Simulation summary

r2SCAN meta-GGA run on Co1 Fe7 (I4/mmm), Ni(Fe) defect (site 1 of 3), sublattice concentration 1/28 (remark: doubtful: it includes the strain energy of another functional's geometry) finished: substitutional energy = -0.55 eV
r2SCAN meta-GGA run on molybdenum diphosphide (MoP2) (Cmc21), Sb(Mo) defect, sublattice concentration 1/12 finished: substitutional energy = 5.26 eV
SevenNet-l3i5 (machine-learned potential) run on Ba2 In1 Mg6 (C2/m), La(Ba) defect, sublattice concentration 1/8 finished: substitutional energy = -0.03 eV
rVV10 run on In6Se5S (P3m1), Cl substituting for S, 1 in 4 finished: substitutional energy = 0.35 eV
r2SCAN meta-GGA run on Co7Ge3Si (P3m1), Cu substituting for Co (next to 6 Co, 2 Ge and 3 Si), 1 in 21 (remark: doubtful: the cells may differ in a second way, such as a distortion that only some of them made, so their differences needn't come from the stated change) finished: substitutional energy = 0.22 eV
SOGGA run on Pt3NiAl2 (C2/m), Ir substituting for Pt (next to 6 Al, 2 Ni and 4 Pt), 1 in 18 finished: substitutional energy = 0.56 eV
PET-OMat-S (machine-learned potential) run on ordered In0.4Ga0.6P0.2As0.8 (Cm), Cd(In) defect (next to 3 As and 1 P), sublattice concentration 1/6 finished: substitutional energy = 0.48 eV
PET-OMat-S (machine-learned potential) run on YRuCu (C2/m), Ca substituting for Y, 1 in 12 finished: substitutional energy = 0.71 eV